* GeTe (space group R3m), polar rhombohedral structure, in uniaxial strain normal to (11-20), lateral lattice held: RPBE (remark: past the first instability in r2SCAN) true stress at 6% elongation 3.57 GPa, true stress at 9% elongation 4.82 GPa, true stress at 12% elongation 5.74 GPa, true stress at 15% elongation 6.40 GPa, true stress at 18% elongation 6.84 GPa, true stress at 21% elongation 7.08 GPa
* gallium arsenide (GaAs) (space group F-43m), ordered substitutional alloy with N occupying 1/8 of the As sites, neutral Ga8As7N cell of symmetry F-43m, in tension along [111], other stresses relaxed: RPBE (remark: the structure may change to another form before the highest stress) true stress at 19.1% elongation 7.20 GPa, true stress at 20.3% elongation 6.98 GPa
* HfSi2 (space group Cmcm), C49 structure, axes c < a < b, in tension along [010], other stresses relaxed: RPBE true stress at 15% elongation 15.1 GPa, true stress at 17.5% elongation 16.2 GPa, true stress at 20% elongation 16.8 GPa, true stress at 22.5% elongation 16.7 GPa, true stress at 25% elongation 16.2 GPa
* Ru (space group P63/mmc), ordered alloy with Pt on 1 of 16 Ru sites, neutral Ru15Pt cell of symmetry P-6m2, in tension along [0001], other stresses relaxed: RPBE true stress at 11.1% elongation 34.4 GPa, true stress at 12.5% elongation 34.0 GPa, true stress at 15% elongation 33.6 GPa, true stress at 17.5% elongation 32.5 GPa
* ZrN (space group Fm-3m), in tension along [110], other stresses relaxed: r2SCAN meta-GGA true stress at 1% elongation 3.52 GPa, true stress at 2.5% elongation 8.59 GPa, true stress at 5% elongation 16.4 GPa, true stress at 7.5% elongation 23.2 GPa, true stress at 10% elongation 29.4 GPa, true stress at 12.5% elongation 34.3 GPa
* SiC (space group P63mc), wurtzite structure, in tension along [0001], other stresses relaxed: r2SCAN meta-GGA true stress at 15% elongation 48.2 GPa, true stress at 16.2% elongation 47.5 GPa, true stress at 17.5% elongation 46.1 GPa
* SiO2 (space group P42/mnm), rutile-type structure, in tension along [001], other stresses relaxed: DFT (PBEsol) (remark: past the first instability in r2SCAN) true stress at 32.5% elongation 60.9 GPa
* Pd (space group Fm-3m), in tension along [100], other stresses relaxed: r2SCAN meta-GGA (remark: a lower, probably false magnetic state was set aside; past the first instability in r2SCAN) true stress at 37.5% elongation 24.4 GPa, true stress at 40% elongation 24.3 GPa, true stress at 42.5% elongation 24.1 GPa, true stress at 45% elongation 23.8 GPa
* W (space group Im-3m), ordered substitutional alloy with Ca occupying 1/16 of the W sites, neutral W15Ca cell of symmetry Pm-3m, in tension along [100], other stresses relaxed: RPBE true stress at 1% elongation 3.21 GPa, true stress at 2.5% elongation 7.61 GPa, true stress at 5% elongation 14.0 GPa, true stress at 7.5% elongation 18.9 GPa, true stress at 10% elongation 21.9 GPa, true stress at 12.5% elongation 23.4 GPa
* Ga2O3 (space group R-3c), corundum-type structure, in tension along [10-10], other stresses relaxed: DFT (PBEsol) true stress at 1% elongation 2.71 GPa, true stress at 2.5% elongation 6.47 GPa, true stress at 5% elongation 11.7 GPa, true stress at 7.5% elongation 15.3 GPa, true stress at 8.8% elongation 16.1 GPa, true stress at 10% elongation 16.4 GPa
* Mo2C (space group Pbcn), ζ-Fe2N-type structure, axes a < c < b, in tension along [010], other stresses relaxed: DFT (PBEsol) true stress at 1% elongation 3.94 GPa, true stress at 2.5% elongation 9.50 GPa, true stress at 5% elongation 17.7 GPa, true stress at 7.5% elongation 24.5 GPa, true stress at 10% elongation 30.0 GPa
* niobium carbide (NbC) (space group Fm-3m), in tension along [110], other stresses relaxed: DFT (PBEsol) (remark: past the first instability in r2SCAN) true stress at 10% elongation 37.3 GPa, true stress at 12.5% elongation 42.9 GPa, true stress at 15% elongation 46.6 GPa, true stress at 17.5% elongation 48.5 GPa, true stress at 20% elongation 49.8 GPa, true stress at 22.5% elongation 51.7 GPa
* AlAs (space group F-43m), in uniaxial strain normal to (111), lateral lattice held: RPBE true stress at 18% elongation 11.6 GPa, true stress at 21% elongation 10.3 GPa
* Al-Sc compound Al3Sc (space group Pm-3m), L12 structure, in tension along [210], other stresses relaxed: RPBE true stress at 1% elongation 1.60 GPa, true stress at 2.5% elongation 3.72 GPa, true stress at 5% elongation 6.34 GPa, true stress at 7.5% elongation 7.48 GPa, true stress at 10% elongation 8.54 GPa, true stress at 12.5% elongation 9.31 GPa
* NiSi (space group Pnma), MnP-type structure, axes b < a < c, in uniaxial strain normal to (001), lateral lattice held: DFT (PBEsol) (remark: the structure may change to another form before the highest stress; not well converged with the k-mesh, so an early peak may not be real; past the first instability in r2SCAN) true stress at 23.2% elongation 22.5 GPa, true stress at 24% elongation 23.3 GPa, true stress at 24.8% elongation 24.0 GPa, true stress at 25.5% elongation 24.7 GPa, true stress at 27% elongation 26.1 GPa, true stress at 30% elongation 28.8 GPa
* Cu (space group Fm-3m), ordered substitutional alloy with Te occupying 1/16 of the Cu sites, neutral Cu15Te cell of symmetry Im-3m, in tension along [110], other stresses relaxed: RPBE true stress at 1% elongation 0.87 GPa, true stress at 2.5% elongation 1.90 GPa, true stress at 5% elongation 2.86 GPa, true stress at 6.2% elongation 3.08 GPa, true stress at 7.5% elongation 3.14 GPa, true stress at 8.8% elongation 3.07 GPa
* CoSi (space group P213), B20 structure, in tension along [110], other stresses relaxed: DFT (PBEsol) true stress at 13.2% elongation 25.9 GPa, true stress at 14.1% elongation 25.9 GPa, true stress at 14.5% elongation 25.8 GPa, true stress at 15% elongation 24.7 GPa
* indium arsenide (InAs) (space group F-43m), under a constant hydrostatic pressure of 4 GPa, in tension along [100], other stresses relaxed, stress and strain counted from the hydrostatic state: RPBE true stress at 1% elongation 0.45 GPa, true stress at 2.5% elongation 1.16 GPa, true stress at 5% elongation 2.46 GPa, true stress at 7.5% elongation 3.88 GPa, true stress at 10% elongation 5.34 GPa, true stress at 12.5% elongation 6.83 GPa